1. YNpSb2 (P4/mmm): WC magnetization M 1.0 Bohr magnetons per atom
2. CrSi (0 0 1) (P4/nmm), 10.3 Å film: SCAN+rVV10 magnetization M 0.7 Bohr magnetons per atom
3. ordered Ni₂Sn₀.₅Si₀.₅O₄ (F4̄3m): rSCAN magnetization M 0.6 Bohr magnetons per atom
4. EuZnSbF, (100) film, about 8 Å thick: HSEsol magnetization M 1.8 Bohr magnetons per atom
5. Fe5CoRh2 (I4/mmm): DFT (PBEsol) magnetization M 2.2 Bohr magnetons per atom
6. VTe₅ (Cmcm): DFT (PBEsol) magnetization M 0.2 Bohr magnetons per atom
7. Rh₂NiAl (1 1 0) (Fm3̄m), 6.2 Å film: hybrid DFT (HSE06) magnetization M 0.5 Bohr magnetons per atom
8. NiTa₂F₁₂ (P1̄): DFT (r2SCAN) magnetization M 0.1 Bohr magnetons per atom
9. Zr₃VTe₈ (R3̄m), ultrathin sheet, 2 layers: rVV10 magnetization M 0.1 Bohr magnetons per atom
10. FeBiSbF8 (Cm): r2SCAN+rVV10 magnetization M 0.4 Bohr magnetons per atom
11. InNiO₃ (R3c): DFT (PBEsol) magnetization M 0.1 Bohr magnetons per atom
12. IrCo (101̄1) (P3̄m1), 8.8 Å film: DFT (r2SCAN) magnetization M 1.1 Bohr magnetons per atom
13. FeTi2Si2 (P4/mbm), (100) surface, 6.0 Å film: r2SCAN+rVV10 (remark: doubtful) magnetization M 0.3 Bohr magnetons per atom
14. Gd2S3 (Pnma), (001) surface, 7.5 Å film: HSE12 magnetization M 2.8 Bohr magnetons per atom
15. NaNiO₂ (0 1 0) (P2₁/c), 13.5 Å film: DFT (PBEsol) magnetization M 0.2 Bohr magnetons per atom
16. BaV₂MoO₈ (C2/m): DFT (r2SCAN) magnetization M 0.2 Bohr magnetons per atom